Calculated properties

the gas-phase dissociative ionization e⁻ + HfCp(NH2)3 → Hf(NH2)3 + Cp⁺ + 2 e⁻ was studied in ωB97M-V//ωB97X-D3(BJ) (remark: not checked against measurements), where its thermodynamic threshold energy at 0 K equals 12.72 eV.
Within optB88-vdW//rev-vdW-DF2, SiCl2F* → SiClF* + Cl* on Ni/Si-terminated NiSi(111) (remark: not checked against measurements) is found to have a ΔE of reaction with adsorbates at infinite separation of -0.50 eV.